Task: estimate the optB88-vdW//rev-vdW-DF2 result for Si₃H₈* → SiH₃SiHSiH₃* + H* on Si-terminated PtSi(011) (b < a < c) with 5.1 F nm⁻² preadsorbed (1.58 nm² cell) (remark: not checked against measurements; it may split as it lands).
Answer: reaction energy for separately adsorbed reactants and products 0.09 eV

Q: What does transition-state theory with Eckart tunneling on PBE0-D3(BJ)//ωB97X-D3(BJ) give for the gas-phase abstraction SiH2Cl2 + GeH3 → SiH2Cl + GeH3Cl?
A: The log10 of the bimolecular rate constant in cm³/(molecule·s) at 100 °C (high-pressure limit) is -24.3, the log10 of the bimolecular rate constant in cm³/(molecule·s) at 200 °C (high-pressure limit) is -22.0, the log10 of the bimolecular rate constant in cm³/(molecule·s) at 300 °C (high-pressure limit) is -20.4 and the log10 of the bimolecular rate constant in cm³/(molecule·s) at 400 °C (high-pressure limit) is -19.3.

Q: What does r²SCAN give for C on O's site next to Sr on Zr's site in monoclinic ZrO2 in P21/c (charge -2, at a 4-fold site of O, C1 symmetry, local vibrational mode: the only one, an asymmetric Zr-C-Zr stretch) (remark: its lab check passed, but had no case like this; the structure may be metastable in r2SCAN)?
A: The vibrational frequency in the harmonic approximation is 877 1/cm and the ω_harm (¹²C → ¹³C at the defect's C) is 850 1/cm.

Task: estimate the HSE06 result for an yttrium substitutional on aluminum in cubic ordered In₀.₂₅Al₀.₇₅P in P4̄3m, #215 (an ordered alloy, with the pure elements as reservoirs) (remark: a hybrid suits this metal reservoir poorly; not checked against measurements).
Answer: defect formation enthalpy with the Fermi energy at midgap -0.31 eV, defect charge state q (EF at midgap) 0.00 e and defect formation energy ΔHD,q (q = 0, EF = EV) -0.31 eV

Q: What does PBEsol on HSE06 geometries give for In on Hf's site next to In on Hf's site in monoclinic HfO2 in P21/c (charge -1, spin 1/2, about C1 symmetry, nucleus: Hf with 7 O at 2.04 to 2.22 Å, 2.12 Å from the atom with the most spin) (remark: this charge is never the stable one)?
A: The Voronoi spin population of the atom is -0.011 electrons.

Task: estimate the HSE06 ΔSCF on r²SCAN geometries result for the complex formed by a sulfur substitutional on carbon and a nitrogen substitutional on carbon in 4H-SiC (4H polytype, charge +1, on the C site with 4 Si at 1.88 to 1.90 Å and the C site with 4 Si at 1.89 Å, atom: S with 4 Si at 2.16 to 2.48 Å, part of the defect) (remark: such values missed their lab check, which had only other elements).
Answer: S 2p binding energy minus that of sulfur substituting for carbon in charge state +2 -1.02 eV

Q: What does HSE06 give for a tantalum substitutional on magnesium in cubic ordered Mg₀.₁₂₅Zn₀.₈₇₅Se in F4̄3m, #216 (an ordered alloy)?
A: The PL FWHM (300 K, electron capture, initial charge +2) is 0.30 eV.

Task: estimate the r²SCAN result for an O atom (bonded to 3 In and 1 Ga; 2.84 Å from the defect) at interstitial H (charge -1; as a hydroxyl; nearest metals Ga at 2.4 Å, In at 2.5 Å, In at 2.8 Å, In at 3.0 Å and In at 3.6 Å) in amorphous indium gallium zinc oxide with an atomic ratio of In:Ga:Zn = 3:2:1 (remark: such values missed their lab check; a learned potential made the glass; it may ionize in a larger cell; metals trap two of the electrons, and in HSE06 such forms are almost never as stable as charge +1; the sign means little, as η is near 1).
Answer: ¹⁷O QCC (C_Q) 2.13 MHz and asymmetry parameter η of the electric field gradient tensor 0.93

Task: estimate the r²SCAN result for the complex formed by an iron substitutional on gallium and a boron substitutional on gallium in wurtzite GaN in P6₃mc, #186 (charge 0, C1 symmetry, local vibrational mode: the 6th highest of 7, in a phonon gap) (remark: its lab check passed, but had no case like this).
Answer: change in harmonic wavenumber when the defect's boron-11 atom is replaced by boron-10 4.5 1/cm

Q: What does HSE06 give for N-for-O substitution with extra H near the interface of a-SiO₂ capping a-InGaZnO₄ (model 2) (1.5 Å into the amorphous InGaZnO4 from interface 1) (remark: one site in one model; the passivant doesn't stay bonded at the defect; a nearby site is lower; a lower state of another sort isn't counted; includes a wider rearrangement of the stack; an unsure charge correction; its depth differs with its charge; this method missed its lab check)?
A: The (+6/+5) charge transition level above the a-InGaZnO₄ VBM is 1.49 eV and the (+6/0) charge transition level above the a-InGaZnO₄ VBM is 1.60 eV.

Task: estimate the RPBE//r²SCAN+rVV10 result for the reaction Ge-H* + SiH2Cl2 → Ge-SiH2Cl* + HCl (ligand exchange on a hydrogen-ended surface) on Ge(100)-(2×1)-H with singly H-terminated dimer atoms (1.28 nm² cell) (remark: not checked against measurements).
Answer: activation energy from the adsorbed state 1.84 eV, transition-state energy relative to the separated reactants 2.10 eV, backward barrier from the adsorbed products 1.15 eV and energetic span of the reaction path, desorption included (largest rise from any state to a later one) 2.10 eV

Task: estimate the r²SCAN+rVV10 result for the band of the antisymmetric C-H stretch of CH3 bonded to Si (6 modes per cell) at the reacting site before the step O-SiMe3* + MoO2Cl2 → O-MoO2Cl* + SiMe3Cl (earlier: SiMe3(NMe2) binds at O-H and loses NMe2 as HNMe2) on Q³ α-cristobalite SiO₂(101) surface (4.9 SiOH nm⁻²) (1.6 nm² cell) (remark: not checked against measurements).
Answer: IR intensity per cell with the field normal to the surface 17 km/mol

Q: What does r²SCAN give for an In atom (bonded to 6 O; 3.58 Å from the defect) at interstitial H (charge -1; as H on metal; nearest metals In at 1.8 Å, In at 2.3 Å, In at 2.4 Å, In at 3.6 Å and In at 3.7 Å) in amorphous indium zinc oxide with an atomic In:Zn ratio of 5:1 (remark: not checked against measurements; a learned potential made the glass; usually not the lowest form at this charge; includes a lasting rearrangement of the glass; without the cell's charged background, about 0.2 eV higher per unit of positive charge; with the core hole its sign may differ)?
A: The initial-state In 1s core-level binding energy shift relative to the In average in the defect-free film is -0.02 eV and the In 1s binding energy shift without final-state effects, relative to the same atom in the absence of the defect is 0.16 eV.

Q: What does HSE06-D3(BJ)//r²SCAN+rVV10 give for the reaction Sn* + 4 F* + 4 Si(CH3)3(OCH3)(g) → Sn vacancy + Sn(OCH3)4(g) + 4 SiF(CH3)3(g) at a top Sn atom (originally bonded to 5 O and 1 F) on fluorine-terminated rutile SnO₂(110) at 9.3 F nm⁻² (1.29 nm² cell) (remark: r2SCAN+rVV10 missed its lab check on which materials etch; sensitive to the slab's thickness)?
A: The overall ΔE per removed atom is 4.83 eV.

Task: estimate the RPBE ΔSCF on r²SCAN+rVV10 geometries result for a Cl atom (bonded to W, and to Rh of the surface; one of 2 alike) of intact adsorbed WCl5 on bare Rh(111) surface (coverage 1.01 per nm²) (remark: not checked against measurements; includes a rearrangement of the slab; may be in another magnetic state; at best metastable, as a reacted form is lower).
Answer: Cl 2p3/2 binding energy shift relative to Cl bonded to H in gas-phase HCl (work function of the adsorbate-free surface added) -3.83 eV

Q: What does r²SCAN give for an O atom (bonded to 3 In and 1 Zn; 3.82 Å from the defect) at an O vacancy (charge 0; the missing O was bonded to 1 In and 2 Ga; nearest metals Ga at 1.1 Å, Ga at 1.7 Å, In at 2.6 Å, In at 3.0 Å and Zn at 3.3 Å) in amorphous indium gallium zinc oxide with an atomic ratio of In:Ga:Zn = 2:1:1 (remark: such values missed their lab check; a learned potential made the glass; the sign means little, as η is near 1)?
A: The ¹⁷O QCC (C_Q) is -2.32 MHz and the asymmetry parameter η of the electric field gradient tensor is 0.99.

Task: estimate the rev-vdW-DF2 result for a bilayer of GaSe-type GaInS2 (S-Ga-In-S from the bottom) on GaSe sliding from AbbA BaaB to AbbA CbbC stacking (sites lettered from the bottom, anions in capitals, strained to a common lattice) (remark: not checked against measurements; sensitive to the choice of valence shells).
Answer: interlayer binding energy (in AbbA CbbC stacking) 15.70 meV/Å², Eb,slide out of AbbA CbbC stacking 17.44 meV per unit cell, sliding barrier per area (out of AbbA CbbC stacking) 1.425 meV/Å², ΔEs per unit cell, starting from AbbA BaaB stacking 13.14 meV per unit cell and peak interlayer shear stress (out of AbbA CbbC stacking) 330 MPa

Task: estimate the PBEsol on rescaled r²SCAN geometries result for the C-N pair (interstitial C and interstitial N) in RuAl in Pm-3m (CsCl type structure, 108-site supercell, 3.61 Å apart, sharing 1 host neighbour, C beside 2 Al and 4 Ru, N beside 2 Al and 4 Ru) (remark: not checked against measurements).
Answer: E_bind (> 0 attractive, < 0 repulsive) -0.060 eV

Task: estimate the r²SCAN+rVV10 result for a single Co adatom on Cu(100) with Ir in a quarter of its top layer (remark: not checked against measurements; the adatom is partly embedded, or the surface buckles under it; probably depends on the cell's size; the added element's arrangement is assumed).
Answer: surface exchange barrier 0.670 eV

Q: What does r²SCAN on r²SCAN+rVV10 geometries give for an N atom (in C8H26N4Sn; bonded to H, 2 C and Sn; donating an H bond to O; N-C 1.46 Å, N-Sn 2.30 Å) of reacted Sn(NMe2)4 (turned into C8H26N4Sn (with H2 from the slab, on Ge)) on (100) surface of Si₀.₅Ge₀.₅ with each dimer capped by OH at silicon and H at germanium, the groups alternating sides along the row (coverage 0.82 per nm²) (remark: one random arrangement of the alloy; other products may be lower)?
A: The ground-state QTAIM charge of N is -1.25 e, the Bader charge on N in the core-hole state, including the charge of the hole is -1.23 e and the number of electrons gained by the adsorbate on core-hole formation from Bader analysis, which overestimates the charge transfer is 0.28.

Task: estimate the rev-vdW-DF2 result for a 6-atom Nb cluster on monolayer 1T-HfS2 (unreacted with the surface) (remark: the same calculation in r2SCAN+rVV10 missed its lab check; rests on an intact structure that is metastable against reacting with the surface).
Answer: E(heaped or upright) − E(flat-lying) -0.91 eV

Q: What does PBE0-D3(BJ)/SMD//B3LYP-D4 with 12 explicit outer waters give for Bi(C₂H₆O₇P₂)(H₂O)₆+ = Bi(C₂H₅O₇P₂)(H₂O)₄ + 2 H₂O + H+ (aqueous) (ligand, in any protonation state: 1-hydroxyethane-1,1-diphosphonate) (remark: the same calculation in ωB97M-V/SMD missed its lab check; the method's mean absolute error on like measurements is 2.2 log units)?
A: The acid ionization constant (pK_a) at 25 °C is -1.8.

Q: What does RPBE on rescaled r²SCAN geometries give for an added fluorine atom in amorphous Al₆₀Ti₄₀ (in one cell, at the most stable site, with nearby atoms Ti 2.00, Ti 2.03, Ti 2.06, Ti 2.08 Å away, without zero-point energy) (remark: not checked against measurements; a learned potential made the glass)?
A: The solution energy E_sol at the lowest-energy site (per atom, referenced to F₂ gas) is -3.10 eV.

Q: What does ωB97M-V/SMD//B3LYP-D4 give for the oxidation of the Ge–Si bond in SiGe (modeled by the cluster GeH(SiH₃)₂-SiH₃) by H₂O₂ combined with HCl in aqueous solution (3 further explicit waters, etchant at 1 mol/L, its parts already together, one-step oxidation) (remark: this method missed its lab check)?
A: The electronic energy of the pre-reaction complex with respect to the separated reactants is -19.2 kJ mol⁻¹, the electronic energy of the transition state relative to the separated reactants (Ge-O forms, Si-O forms, Ge-Si breaks, O-O breaks and 2 H transfers) is 87.2 kJ/mol and the relative electronic energy of the product complex (separated reactants set to zero) is -465.1 kJ mol⁻¹.